First-principles data

LaIr3Sn2 (space group P6/mmm) | DFT (r2SCAN) | real dielectric function ε1(633 nm) -3.9 | ε″(633 nm) 18
tetragonal Sc2AuZn (space group No. 123) | DFT (r2SCAN) | real dielectric function ε1(633 nm) -0.55 | ε″(633 nm) 11
LaY4Te5 (space group Immm) | r2SCAN+rVV10 | real dielectric function ε1(633 nm) -1.8 | ε″(633 nm) 3.2
Mg3Ni4As4 (space group Immm) | DFT (r2SCAN) | real dielectric function ε1(633 nm) 3.5 | ε″(633 nm) 15
hexagonal Ir9In5B4 (space group No. 189) | DFT (r2SCAN) | real dielectric function ε1(633 nm) 4.3 | ε″(633 nm) 19
rhombohedral Ag3TeSe (space group No. 166) | r2SCAN+rVV10 | real dielectric function ε1(633 nm) 6.1 | ε″(633 nm) 3.4
cubic Er3Pd8Sb4 (space group No. 225) | DFT (r2SCAN) | real dielectric function ε1(633 nm) 1.4 | ε″(633 nm) 12
SrPtAu11 (space group C2/m) | DFT (r2SCAN) | real dielectric function ε1(633 nm) -7.6 | ε″(633 nm) 14